DFT results

TiTeF8 [Pnma]
functional: r2SCAN+rVV10
density: 3.73 g/cm³
energy above competing phases: 14 meV/atom
cohesive energy: 4.40 eV/atom

Ni4Pd [R-3m, no. 166], double counting: fixed, bands: pbesol, kelvin: 600
functional: PBEsol+DMFT at 600 K with a fixed double counting
magnetic ions' share of the states at the poorer edge of the gap by DMFT, taken as 0 if there is no gap or a wide band sets it: 0.00 %

CaZrSe3 [P2_1/m, no. 11]
functional: r2SCAN
density: 4.54 g/cm³
energy above competing phases: 25 meV/atom
cohesive energy: 4.92 eV/atom

Tl2MoSe4 [P31m]
functional: r2SCAN
formation energy: -0.35 eV per atom

Ag2VCO2F6 [P-1]
functional: r2SCANh
formation energy: -2.09 eV per atom

BaBi2SnS6 [C2/c]
functional: r2SCAN
magnetic moment: 0.00 μB per atom

C16TeS2 [P1]
functional: r2SCAN+rVV10
formation energy: 0.03 eV per atom

NaAgSiF6 [P2_1/c, no. 14]
functional: r2SCAN
formation energy: -2.90 eV per atom